First-principles data

r2SCAN+rVV10 run on a 6-layer stack of WSe2 in AbA BcB CaC AbA CaC AbA stacking, sites lettered from the bottom, anions in capitals (remark: not checked against measurements) finished: site-averaged electrostatic potential difference φ_5 − φ_4 (layers indexed bottom to top) = 46.5 mV, transferred electron density Δn from layer 4 (lower) to layer 5 (upper) = -1.50 ×10¹² cm⁻², site-averaged electrostatic potential difference φ_6 − φ_5 (layers indexed bottom to top) = -53.9 mV, transferred electron density Δn from layer 5 (lower) to layer 6 (upper) = 1.51 ×10¹² cm⁻²
r2SCAN+rVV10 run on antipolar orthorhombic (Pbca) ZrO2 with La on 6.25% of the cation sites and V on 6.25% of the cation sites, stress-free, one quasi-random Zr28La2V2O64 cell (remark: not checked against measurements) finished: pseudocubic short-axis length = 5.058 Å, intermediate axis length of the pseudocubic unit cell = 5.110 Å, length of the longest pseudocubic cell edge = 5.276 Å
HSE06 on r2SCAN+rVV10 geometries run on 2H-MoSe₂ (P63/mmc) doped on the Se site to S/(S + Se) = 6.25% (2.0×10²¹ cm⁻³), bulk layered crystal, periodic array of neutral dopants, at the undoped r2SCAN+rVV10 lattice, no spin-orbit coupling (remark: not checked against measurements) finished: conduction band velocity renormalization v/v_undoped at the nominal Fermi level for one electron per dopant (corrected for Brillouin-zone folding) = 0.99, spectral weight retained by the unfolded CB at the energy that one electron per dopant would fill it to = 98 %, S character of the CB (at EF for 1 e⁻ per dopant) = 1.2 %, percentage contribution of the replaced atom to the undoped conduction band, at the level it would fill to if each dopant gave one electron = 1.0 %
DD-PBE0 on HSE06 geometries run on 4H-silicon carbide, Ru atom occupying a Si lattice site, 4H polytype, charge -1, spin 1/2, on the hexagonal site of Si, about Cs symmetry, nucleus: Si with 4 C at 1.87 to 1.90 Å, 3.09 Å from the atom with the most spin, mean of 2 alike (remark: the isotropic part lacks core polarization) finished: isotropic ²⁹Si hyperfine parameter A_iso = -10.2 MHz, anisotropic ²⁹Si hyperfine constant b (A∥ = a + 2b) = -0.71 MHz
HSE06 ΔSCF on r2SCAN geometries run on monoclinic ZrO2 (space group P21/c), Mg on Zr's site next to Y on Zr's site, charge -1, atom: Y with 7 O at 2.18 to 2.86 Å, part of the defect (remark: such values missed their lab check, which had only other elements) finished: Y 3d binding energy minus that of yttrium substituting for zirconium in charge state -1 = 0.32 eV
r2SCAN run on hafnium orthosilicate (space group I4₁/amd), defect pair of an Y atom occupying a Hf lattice site and an O vacancy defect, charge -1, atom: O with 1 Si at 1.61 Å, 1 Hf at 2.18 Å and 1 Y at 2.24 Å, 2.2 Å from the defect finished: net Bader charge on O in the ground state = -1.50 e, O Bader charge variation ΔQ with respect to the perfect lattice = -0.02 e
optB88-vdW on rev-vdW-DF2 geometries run on clean RuAl(110) surface, ordered monolayer of the carboxylic acid C12H24O3 (R-COOH → RCOO* + ½ H2, R = 11-hydroxyundecyl) (remark: this kind of calculation missed its lab check; r2SCAN+rVV10's magnetism here may be an artefact) finished: most stable coverage by energy per molecule (among 3.19, 3.99 and 5.32) = 5.32 molecules/nm²
HSE06 run on cubic lanthana, interstitial Ta, with the pure elements as reservoirs (remark: a lower state may be missing; a hybrid suits this metal reservoir poorly; not checked against measurements) finished: charge-state +4 formation energy (EF at the VB maximum) = -9.91 eV, charge-state +3 formation energy (EF at the VB maximum) = -6.47 eV, charge-state +2 formation energy (EF at the VB maximum) = -3.01 eV, charge-state +1 formation energy (EF at the VB maximum) = 1.18 eV, charge-state 0 formation energy (EF at the VB maximum) = 5.55 eV, charge-state -1 formation energy (EF at the VB maximum) = 10.07 eV
r2SCAN on r2SCAN+rVV10 geometries run on InGaZnO₄ glass, reaction In-O + NH3 → In-NH2 + H-O of one molecule with one In-O bond, mean over 3 typical bonds (remark: barely checked against measurements; a learned potential made the glass; probably about 0.2 eV too low, to judge by coupled cluster on molecules; the search is unsure in glasses with a metal; at some sites the attacked bond doesn't fully break) finished: energy of the activated complex relative to the free gas and the bare glass = 2.42 eV
PW6B95-D3(BJ)//ωB97X-D3(BJ) run on the gas-phase insertion Sn(CH3)4 + GeH2 → Sn(GeH2CH3)(CH3)3 (remark: the same calculation in ωB97M-V missed its lab check on activation energies) finished: activation enthalpy ΔH‡ at 298 K for the singlet pathway from isolated reactants = -0.1 kJ mol⁻¹
HSE06 on r2SCAN geometries run on amorphous In-Ga-Zn oxide (In:Ga:Zn = 2:1:2), Zn atom (bonded to 4 O; 3.93 Å from the defect) at interstitial H (charge -1; as a hydroxyl; nearest metals In at 2.7 Å, Zn at 2.7 Å, Zn at 2.7 Å, Ga at 2.9 Å and Zn at 3.0 Å) (remark: such values missed their lab check; a learned potential made the glass; metals trap two of the electrons, and in HSE06 such forms are almost never as stable as charge +1; includes a lasting rearrangement of the glass) finished: C_Q (e²qQ/h) of ⁶⁷Zn = -27.4 MHz
r2SCAN run on SiO₂(101) (α-cristobalite) with 4.9 single silanols/nm², post-modified with 0.6 HCl/nm², recoil ejection of H2O from the surface, kick along the outward normal to the group H2O as a whole, which has no covalent bonds to the surface and whose O lies 0.34 Å below the highest atom, 1.63 nm² cell at 0 K finished: average length of the O-H bonds within the group before the kick = 0.96 Å, O-H distance at its nearest contact with the surface (before the kick) = 1.71 Å, initial net Bader charge of the group = 0.02 e, net atomic charge from Bader analysis of the O atom about to be kicked = -1.39 e
r2SCAN+rVV10 on rescaled rev-vdW-DF2 geometries run on near-surface C out-diffusion in tetragonal WSi₂(112) (Si-terminated), 1.2 C atoms/nm², from its most stable site 2.15 to 4.3 Å deep to that up to 2.15 Å deep (remark: not checked against measurements; a host atom moved far off its site; the saddle leads to a state with a displaced host atom; not the effective barrier, as the route passes a lower minimum that would trap the atom) finished: transition-state energy relative to the initial state, excluding zero-point energy = 0.35 eV
optB88-vdW//rev-vdW-DF2 run on the reaction Co(Me-amd)2* → Co(Me-amd)* + Me-amd* on Co(0001), Me-amd: N,N'-dimethylacetamidinate (remark: the same calculation in rev-vdW-DF2 missed its lab check) finished: energy barrier for the surface reaction from the adsorbed initial state = 0.94 eV, TS energy vs. gas-phase reactant = -2.48 eV
optB88-vdW//rev-vdW-DF2 run on SiClI₂(ads) → SiClI(ads) + I(ads) on NiSi(010) (Ni/Si termination, b < a < c) (remark: not checked against measurements) finished: energy of reaction with all species adsorbed separately = -0.83 eV
rev-vdW-DF2 run on solid Cu3(C4H2F3N2)3 (C4H2F3N2 has SMILES FC(F)(F)c1cc[n-]n1), molecular crystal, space group P21/c, 8 formula units per primitive cell finished: mass per unit volume = 2.310 g/cm^3, cell edge length parallel to the unique axis = 17.860 Å